Simulation summary

Q: What does evGW0@PBEsol give for Y$_2$ZnSiN$_4$ in I$\bar{4}$2m, tetragonal (on the lattice of ZnY2GeN4)?
A: The calculated smallest direct gap is 2.536 eV.

Task: estimate the HSE06 hybrid DFT result for ZrAg$_2$MgSe$_4$ in I$\bar{4}$, tetragonal (+1.2% biaxial strain in the (001) plane).
Answer: calculated smallest direct gap 3.034 eV, hole mass (harmonic mean over directions) 1.072 m_e, energy relative to the unstrained cell 0.825 meV/atom and mean in-plane stress, positive in tension 0.392 GPa

Task: estimate the GW (G₀W₀@r2SCAN) result for C$_6$H$_{12}$Te$_2$ in P$\bar{1}$, triclinic.
Answer: calculated smallest direct gap 3.061 eV

Q: What does r2SCAN meta-GGA give for Mg4SiGe3P2As6 in P1 (-1.5% uniaxial strain along [001])?
A: The calculated smallest direct gap is 1.615 eV.

Task: estimate the DSH result for NbTlF$_8$ in Amm2, orthorhombic.
Answer: calculated smallest direct gap 6.910 eV and median energy of the optical transitions 14.52 eV

Task: estimate the AK13 result for ordered Cd$_{0.25}$Mg$_{0.75}$O in R$\bar{3}$m, rhombohedral.
Answer: calculated smallest direct gap 3.388 eV

Q: What does r2SCAN meta-GGA give for Ag$_3$GeF$_7$ in R3m, rhombohedral?
A: The calculated smallest direct gap is 1.259 eV.

Q: What does PBE0@PBE give for Cd$_3$SSe$_2$ in P3m1, trigonal (+3.6% uniaxial strain along [0001])?
A: The calculated smallest direct gap is 2.009 eV.